We ran r²SCAN on Ta3NbIr8 in P1, #1 and found that its density of states within about 0.4 eV of the Fermi level is 0.582 states/eV per atom and its energy of mixing from TaIr2 and NbIr2 in the C2/m structure is 0.236 meV/atom.

We ran mBEEF on Mg5PbNb2Ir8 in Cmmm (middle pair) (remark: doubtful: the average over energy may be far from the value at the Fermi level itself, and can even change the other way) and found that its density of states within about 0.4 eV of the Fermi level is 0.387 states/eV per atom.